First-principles data

crystal  symmetry  case  theory  remark  result
pair of neutral Kr and I atoms in vacuum  -  lowest state found, E(AB) − E(A) − E(B)  scalar-relativistic MP2  not checked against measurements  interatomic potential energy U(r) at r = 1.5 Å 40.64 eV; interatomic potential energy U(r) at r = 1.6 Å 28.93 eV; interatomic potential energy U(r) at r = 1.8 Å 15.19 eV; interatomic potential energy U(r) at r = 2 Å 7.970 eV; interatomic potential energy U(r) at r = 2.2 Å 4.089 eV; interatomic potential energy U(r) at r = 2.4 Å 2.052 eV
an isolated pair of neutral Si and As atoms  -  lowest electronic state found, positive if the As end is positive  scalar-relativistic r2SCAN  -  dipole moment at R = 0.2 Å -0.21 D; dipole moment at R = 0.25 Å 0.00 D; dipole moment at R = 0.3 Å -0.98 D; dipole moment at R = 0.35 Å -2.01 D; dipole moment at R = 0.4 Å -0.31 D; dipole moment at R = 0.45 Å -0.36 D
a free-standing (101) film of 8 cation layers cut from polar orthorhombic (Pca21) ZrO2  -  polar axis c, in-plane lattice relaxed, with areas as cut, bare, faces named by its polarization as cut  r2SCAN on r2SCAN+rVV10 geometries  not checked against measurements  energy of the parent bulk crystal relative to the bulk monoclinic (P21/c) phase 50.0 meV per cation
adsorbed AlCl₃ on Al/Co-terminated CoAl(110)  -  -  detailed balance with unit sticking on rev-vdW-DF2  this method missed its lab check on binding energies; some starts fell apart, so it may be short-lived  desorption rate constant at 200 °C, log10(k/s⁻¹) -3.9; desorption rate constant at 300 °C, log10(k/s⁻¹) -0.4; desorption rate constant at 400 °C, log10(k/s⁻¹) 2.0
ZnO (hexagonal, P63mc) with 2.78% Zr occupancy on the Zn site (1.2×10²¹ cm⁻³)  -  neutral dopants arranged periodically, fixed undoped r2SCAN cell, without spin-orbit interaction  HSE06 on r2SCAN geometries  not checked against measurements  Fermi level position above the conduction band edge of the undoped host in the rigid-band approximation (RBA) at the same electron count 1.663 eV; Fermi-level DOS of the undoped crystal in the rigid-band approximation (RBA) at the same electron density n 2.9e+21 per eV per cm³
the aqueous conversion of [CeF2(OH)(H2O)2] (distorted trigonal bipyramidal, doublet) to [CeF2(OH)(H2O)3] (octahedral, doublet)  -  balanced by liquid water  LC-ωPBE-D3(BJ)/SMD//B3LYP-D4 with no outer waters  not checked against measurements  standard Gibbs free energy change at 25 °C 7.9 kJ mol⁻¹
Bi3/Ta(110)  -  lowest-energy structure found, unreacted with the surface  r2SCAN+rVV10  this method missed its lab check  energy gain per atom on clustering of isolated adatoms (positive if clustering is favorable) 0.05 eV; energy cost of splitting off one atom as an isolated adatom 0.10 eV; Eb = (E_slab + n E_atom − E_cluster/slab)/n 4.29 eV
amorphous multicomponent oxide with In, Ga and Zn cations in a mole ratio of 4:1:1  -  H atom (of a hydroxyl; nearest O at 1.007 and 1.61 Å; its O has Ga at 1.85 Å (which has 4 O), In at 2.16 Å (4 O)) at an O vacancy holding two H (charge +2; as one H on metal and a hydroxyl; the missing O was bonded to 2 In, 1 Ga and 1 Zn; nearest metals In at 1.6 Å, Ga at 2.4 Å, In at 2.5 Å, Zn at 2.8 Å and In at 3.7 Å)  r²SCAN  such values missed their lab check, which had only other elements; a learned potential made the glass  C_Q(²H) 0.179 MHz; EFG tensor asymmetry 0.14
the gas-phase dissociation ZrCl2(OMe) → ZrCl(OMe) + Cl  -  -  B2GP-PLYP-D3(BJ)//ωB97X-D3(BJ)  not checked against measurements; a ground state's spin is unsure  D_0 5.41 eV
bare a-InGaZnO₄ surface  -  N atom (in C8H24N4Ta; bonded to 2 C and Ta, and to Ga of the surface) of the adsorbed product of the step Ta(NMe2)5 → Ta(NMe2)4* + NMe2*, surface concentration Γ = 0.86 nm⁻²  HSE06 ΔSCF on r2SCAN+rVV10 geometries  not checked against measurements; one small patch, and a learned potential made the glass; the product may have lower forms  core-level N 1s binding-energy shift (relative to N bonded to 2 C and Ta in gaseous Ta(NMe2)5, the mean over its unlike such atoms) 1.55 eV
CH₃CH(a) → CH₂CH(a) + H(a) on CoSi(100)-Co/Si  -  -  r2SCAN+rVV10//rev-vdW-DF2  the same calculation in rev-vdW-DF2 missed its lab check; the slab's lower magnetic state isn't used  forward activation barrier from the adsorbed reactant 0.28 eV
a single Nb adatom on Nb(110)  -  -  RPBE  the same calculation in r2SCAN+rVV10 missed its lab check on metal adatoms; functionals disagree on its spin  Ead, free-atom reference (negative for exothermic adsorption) -5.054 eV
Si  -  Va_{Si}-Al_{Si} complex, charge -2, spin 1/2, about C2h symmetry, nucleus: Si with 4 Si at 2.35 to 2.36 Å, 3.97 Å from the atom with the most spin, mean of 4 alike  PBEsol on HSE06 geometries  -  Voronoi spin population of the atom 0.015 electrons
bimolecular gas-phase insertion step SiF₂ + TaI₅ → Ta(SiF₂I)I₄  -  -  ωB97X-D3(BJ)  the bond is only partly broken in the product  change in entropy from reactants to products at 298 K and 1 bar -174.4 J/(mol K); ΣZPE(products) − ΣZPE(reactants) 7.5 kJ mol⁻¹
W  Pm-3n, cubic  interstitial F diffusion, highest saddle point along the three-dimensional migration path, F with 5 W in its first coordination shell  r²SCAN  rough, from a coarse k-mesh  defect relaxation volume 10.4 Å3
4H-SiC  -  Va_{Si}-O_{C} complex, 4H polytype, charge +1, spin 3/2, on the hexagonal site of C and the quasi-cubic site of Si, about Cs symmetry, nucleus: Si with 4 C at 1.85 to 1.89 Å, 1.85 Å from the atom with the most spin, mean of 4 alike  HSE  a state with opposed spins is lower; not HSE06's ground state; the isotropic part lacks core polarization  smallest-magnitude principal value of the ²⁹Si hyperfine tensor 10.2 MHz; ²⁹Si hyperfine parameter A2 (principal values ordered by magnitude) 10.7 MHz; ²⁹Si principal hyperfine coupling constant of largest magnitude 11.2 MHz
entrance-channel complex for gas-phase formation of Ir(SiH₃)(CO)₄ from IrH(CO)₄ and SiH₂ by insertion  -  singlet spin state  r2SCAN-D4//ωB97X-D3(BJ)  not checked against measurements  enthalpy at 298 K with respect to the infinitely separated reactants -67.9 kJ mol⁻¹
aqueous conversion of [Ga(C3H2O4)2(H2O)2]⁻ (octahedral, singlet, ligand bound by 4 carboxyl O) to [Ga(C3H2O4)(C3H3O4)(OH)(H2O)2]⁻ (octahedral, singlet, ligand bound by 3 carboxyl O, protonated at carboxyl O)  -  balanced by liquid water; ligand, in any protonation state: malonate  LC-ωPBE-D3(BJ)/SMD//B3LYP-D4 with no outer waters  not checked against measurements  standard Gibbs free energy change at 25 °C 34.5 kJ mol⁻¹
amorphous multicomponent oxide with In, Ga and Zn cations in a mole ratio of 2:1:2  -  O atom (bonded to 1 In and 3 Zn; 3.04 Å from the defect) at interstitial H (charge -1; as H on metal; nearest metals In at 1.9 Å, In at 2.0 Å, Zn at 3.1 Å, Zn at 3.2 Å and In at 3.3 Å)  r²SCAN  such values missed their lab check; a learned potential made the glass; the structure isn't a minimum in HSE06; usually not the lowest form at this charge  ¹⁷O quadrupole coupling C_Q (eQV_zz/h) 1.03 MHz; EFG tensor asymmetry 0.46
an interstitial O2 molecule in amorphous In-Ga-Zn oxide (In:Ga:Zn = 4:2:3)  -  charge 0, as a triplet O2 molecule, with O bonded to no metal, and O bonded to no metal  r²SCAN  a learned potential made the glass  O–O bond length 1.217 Å; wavenumber of the highest harmonic normal mode of the defect in a frozen host 1509 cm⁻¹; Bader charge averaged over those O atoms -0.06 e
a 2-atom Pt cluster on monolayer MoS2  -  lowest form found, unreacted with the surface  GGA-PBEsol  the same calculation in r2SCAN+rVV10 missed its lab check  energy gain per atom on clustering of isolated adatoms (positive if clustering is favorable) 0.16 eV; energy cost of splitting off one atom as an isolated adatom 0.32 eV; E/atom above the bulk metal 2.65 eV
nitrogen-containing SiO₂ on the (110) surface of silicon  -  N atom (bonded to 3 Si at 1.69 to 1.78 Å; 0.0 Å from the defect's centre; 0.2 Å into the Si from the interface) at an N dangling bond (backed by two Si) (charge +1; 0.2 Å into the Si from the interface) in a stack  HSE06 ΔSCF  atoms' shifts narrowly missed their lab check; one small model of the interface; the defect has rebonded away from its first site  ΔEB(N 1s) relative to the same atom in the defect-free system 0.76 eV
TiN  Fm-3m, cubic  Auᵢ  r²SCAN  not checked against measurements; it pushes an atom of N off its site  Au defect formation energy (reference: elemental bulk Au) 12.39 eV
HfO₂ (polar orthorhombic, No. 29) doped with Sc on 6.25% of cation sites and F on 3.12% of anion sites  -  σ = 0, Hf₃₀Sc₂O₆₂F₂ SQS (one configuration), homogeneous P reversal through Pbcm, O anions traversing the metal planes  DFT-LDA  the same calculation in r2SCAN+rVV10 missed its lab check; real films switch at far lower fields  intrinsic coercive field from the maximum slope of the switching path, forward 17.9 MV/cm; intrinsic coercive field from the maximum slope of the switching path, backward 17.8 MV/cm
CH3NH2 adsorbed on Ir(111)  -  -  r2SCAN+rVV10//rev-vdW-DF2  the same calculation in rev-vdW-DF2 missed its lab check  adsorption energy, with more negative values meaning stronger binding -1.73 eV; formation energy (gas-phase references: CH₄, NH₃, H₂) -0.59 eV
beta-Ga₂O₃  -  Va_{Ga}-Al_{Ga} complex, at the energy minimum of the migration path  GGA-PBEsol  depends on the cell's size; a rival form or path lies close; not checked against measurements  minimum principal component of the elastic dipole tensor, charge state -3, Fermi level at the valence band maximum (positive for expansion) -9.5 eV; intermediate principal value of the force dipole tensor (elastic dipole, positive for dilation of the crystal) in the -3 charge state, EF at the valence band top 4.7 eV; largest elastic dipole eigenvalue at charge -3, Fermi energy at the valence-band maximum (positive if the lattice expands) 7.0 eV
hydrogenated amorphous silicon carbide (SiC:H) with 42% H (modelled as Si40C44H60)  -  reaction Si-CH3 + H2 → Si-H + CH4 of one molecule with one Si-CH3 bond, at one 1.88 Å bond picked as typical, with the attacked Si bonded to 4 C, and the leaving C to 3 H and 1 Si at angles of 106°, 108° and 120° to the bond  r2SCAN+rVV10  this method missed its lab check on reaction energies; the glass is a bond-switching model  reaction Gibbs energy including by-product desorption to the gas phase at 25 °C and 1 bar of each gas -0.20 eV; reaction Gibbs energy including by-product desorption to the gas phase at 400 °C and 1 bar of each gas -0.26 eV; reaction Gibbs energy including by-product desorption to the gas phase at 900 °C and 1 bar of each gas -0.28 eV
amorphous Ga-Zn oxide (Ga:Zn = 5:1)  -  Ga atom (bonded to 5 O; 3.35 Å from the defect) at an O vacancy (charge 0; the missing O was bonded to 3 Ga; nearest metals Ga at 1.4 Å, Ga at 1.5 Å, Ga at 2.1 Å, Ga at 3.2 Å and Ga at 3.3 Å)  HSE06 on r2SCAN geometries  such values missed their lab check; a learned potential made the glass  ⁷¹Ga C_Q 17.4 MHz
baddeleyite-type HfO₂  -  P_{O}, charge 0, spin 1/2, on the O site with 3 Hf at a mean 2.08 Å, about C1 symmetry, nucleus: O with 3 Hf at 2.06 to 2.15 Å, 3.12 Å from the atom with the most spin  HSE  this charge is never the stable one  isotropic part of the ¹⁷O hyperfine tensor -8.71 MHz; ¹⁷O dipolar hyperfine coupling T (A∥ = a_iso + 2T) -3.14 MHz; e²qQ/h for ¹⁷O -0.81 MHz; asymmetry parameter of the electric-field-gradient (EFG) tensor 0.60; Voronoi spin population of the atom 0.028 electrons; l = 0 projected spin population in the atom's PAW sphere 0.001 electrons
m-ZrO₂ (P21/c) with 12.5 cat.% Ge clustered on adjacent cation sites  -  Zr₂₈Ge₄O₆₄ supercell, zero stress  r2SCAN+rVV10  the monoclinic phase is strongly distorted  mean static relative permittivity at constant strain 20.4; smallest principal component of the clamped static dielectric tensor 17.0; middle eigenvalue of the static dielectric tensor at fixed strain 20.9; largest principal static relative permittivity ε^S 23.2
amorphous Si₃N₄ with surface densities of 4.3 NH₂ and 4.3 NH per nm²  -  reaction N-H* + Ru(tmm)(CO)3 → N-Ru(CO)3(tmm·H)* (Ru(tmm)(CO)3 = tricarbonyl(trimethylenemethane)ruthenium) at a full inhibitor layer of dichlorodimethylsilane (bound by SiMe2Cl2 + H* → SiC2H6Cl* + HCl; 2.6 per nm²), less one molecule per cell,, slab cell with a surface area of 1.16 nm²  optB88-vdW//r2SCAN+rVV10  not checked against measurements; from a constrained structure, not a true saddle; its edge-sharing tetrahedra may be unusually reactive; one patch of a glass that a learned potential made; the slab has a lower form; the true top may be higher  apparent barrier (transition state vs. separated reactants) 0.36 eV; activation energy from the adsorbed state 1.16 eV; ETS(inhibited) − ETS(uninhibited), each at its best site 0.23 eV
aqueous-phase Si–Ge bond scission by HF + H₃O⁺ in the SiGe model cluster Si(GeH₃)(OH)₂-GeH₃  -  with 3 extra water molecules treated explicitly, 1 mol L⁻¹ preassembled etchant, via an associative pathway  LC-ωPBE-D3(BJ)/SMD//B3LYP-D4  this method missed its lab check  ΔG of the reactant complex vs. separated reactants (25 °C) 17.3 kJ mol⁻¹; free energy of TS1 (Si–F formation with H transfer) relative to the isolated reactants at 25 °C 70.8 kJ mol⁻¹; free-energy difference at 25 °C (first intermediate, an adduct, minus separated reactants) 72.9 kJ mol⁻¹; ΔG‡(TS2) with respect to the separated reactants for Si–Ge bond scission at 25 °C 97.2 kJ mol⁻¹; Gibbs free energy change at 25 °C from the separated reactants to the second intermediate, with the bond broken and a new group bonded to the central atom 83.0 kJ mol⁻¹; Gibbs energy ΔG of the post-reactive complex relative to the reactants at infinite separation (25 °C) -87.1 kJ mol⁻¹